First-principles data

[DFT (LDA)] Cr3Co3Ir2 (#187), (0001)-plane biaxial strain: -0.8%: cell volume per atom = 11 Å^3/atom
[DFT-PBEsol] GeSi7 (#38), (100)-plane biaxial strain: -1% (remark: doubtful: the gap is so narrow that the bands may be inverted): reciprocal of the direction-averaged inverse hole effective mass = 0.213 m₀
[DFT-PBEsol] tetragonal lanthanum oxychloride (#129): theoretical minimum direct band gap = 3.983 eV
[LAK] PdMg3 (#221): bulk modulus B0 = 62 GPa
[DFT-PBEsol] Sr3Nb2TiO9 (#164), +1.5% strain along [0001], no Poisson relaxation: density of states within about 0.4 eV of the Fermi energy = 0.221 states/eV per atom, ΔE vs. the undeformed cell = 2.251 meV per atom, uniaxial stress σ (positive in tension) = 4.180 GPa
[HSE06@PBE] cubic perovskite cesium lead bromide: theoretical minimum direct band gap = 2.385 eV
[DFT-r2SCAN] Hf3Zr2N5 (Immm): theoretical energy gap = 0.0 eV
[DFT-r2SCAN] HfZrSn2S8 (C2/m), +1% uniaxial strain along [010], other dimensions held: ΔE vs. the undeformed cell = 0.571 meV per atom, uniaxial stress σ (positive in tension) = 0.862 GPa
[r2SCAN+rVV10] TiBiI (P3m1), at 1 GPa: density of states within about 0.2 eV of the Fermi energy = 1.349 states/eV per atom, ⟨vF⟩ = 1.428 10⁵ m/s
[DFT-PBEsol] Cd2SSe (#166) (remark: doubtful: it includes the strain energy of another functional's geometry): E_form = -0.5 eV atom⁻¹
[DFT-PBE] Sn2CrMoTe6, ultrathin sheet, in the Ge2CrMoTe6 lattice: total magnetic moment per atom = 0.6 Bohr magnetons per atom
[vdW-DF-cx] Li2FeNiO4 (I-4m2), +1.6% biaxial strain in the (110) plane: density of states within about 0.2 eV of the Fermi energy = 0.589 states/eV per atom, spin polarization near the Fermi level = -45.41 %, maximum spin magnetic moment on a single atom = 2.884 Bohr magnetons